Computed values

Compound & Symmetry & Theory & Remark & Result \\
\hline
BaNiGe & Pnma & DFT-r2SCAN & - & ρλ along the worst axis 62.7 ×10⁻¹⁶ Ω m² \\
CaPt4Au8 & I4/mmm & DFT-r2SCAN & - & free-carrier plasma energy without interband screening 4.80 eV; minimum unscreened plasma energy over polarizations 4.63 eV; plasmonic FOM (−Re ε/Im ε) at 633 nm 0.28; solar absorptivity of the opaque material 37 %; visible light transmittance of a 10 nm film 29 %; spectral width of the hyperbolic regime 0.00 eV \\
La6SbP3S2 & C2/m & r2SCAN+rVV10 & - & ρλ along the worst axis 29.7 ×10⁻¹⁶ Ω m² \\
RbK3Tl4Br8 & R-3m & r2SCAN+rVV10 shifted to the HSE06 gap & - & direct optical absorption onset E_onset at 1 μm⁻¹ 4.27 eV; calculated optical absorption onset relative to Eg 0.24 eV; direct optical absorption onset E_onset at 10 μm⁻¹ 4.89 eV; direct absorption coefficient at 589 nm 0.00 per μm; ideal solar cell efficiency for a 0.5 μm thick absorber with direct absorption only 0.0 % \\
TaNbW & Fmm2 & DFT-r2SCAN & - & plasma frequency ωp 7.54 eV; Fermi velocity vF (rms) 6.35 ×10⁵ m/s; ρ·λ 5.99 ×10⁻¹⁶ Ω m²; minimum plasma energy ħω_p 7.13 eV; plasma frequency along the direction where it is highest 8.24 eV; resistivity × MFP along the best axis 5.10 ×10⁻¹⁶ Ω m² \\
BaZnMnTe3 & Cmcm & r2SCAN+rVV10 & - & antiferromagnetic-to-paramagnetic transition temperature 28 K; MFA critical temperature Tc 74 K; Curie–Weiss θ -74 K; magnon bandwidth W 7.7 meV; max. magnon speed 6.5 km/s \\
LaPrO2Te & I4mm & DFT-r2SCAN & 4f levels left out & convex hull distance ΔE_hull 0.0 meV/atom; theoretical density 6.58 g/cm3; formation energy per atom including spin-orbit coupling -3.210 eV per atom \\
Zr3S4 & Cmmm & DFT-r2SCAN & - & plasma frequency ωp 5.01 eV; Fermi velocity vF (rms) 6.24 ×10⁵ m/s; ρ·λ 13.4 ×10⁻¹⁶ Ω m²; minimum plasma energy ħω_p 4.54 eV; plasma frequency along the direction where it is highest 5.75 eV; resistivity × MFP along the best axis 10.8 ×10⁻¹⁶ Ω m² \\